Q: What does RPBE//rev-vdW-DF2 give for F atom transfer from adsorbed Al(CH3)F to the Al-terminated RuAl(100) surface, leaving Al(CH3)*?
A: The activation barrier from the adsorbed reactant is 0.91 eV.

Task: estimate the CCSD(T)//ωB97X-D3(BJ) result for the gas-phase protolysis Zn(CH3)2 + CH3OH → Zn(CH3O)(CH3) + CH4 (remark: the same calculation in ωB97M-V missed its lab check on activation energies; its basis overbinds saddles with such heavy atoms, so the barrier is probably too low).
Answer: activation enthalpy at 298 K (from separated reactants, singlet path) 61.6 kJ/mol

Q: What does LAK give for TaNi2Te3 (P21/m) (r2SCAN-optimized geometry with lattice parameters b < a < c) (remark: without dispersion, so weakly bound layers or chains may lie too far apart)?
A: The mean Fermi velocity is 3.39 ×10⁵ m/s.

Q: What does r2SCAN+rVV10 give for the reaction Hf(OCH3)* + 3 F* → Hf vacancy + HfF3(OCH3)(g) at a top Hf atom (originally bonded to 5 F and 1 O) on a-HfO2 with 6.7 F/nm² (1.19 nm² supercell) (remark: not checked against measurements; one patch of a glass that a learned potential made; the surface is metastable, as it has a lower form)?
A: The desorption energy of the etch product is 4.64 eV.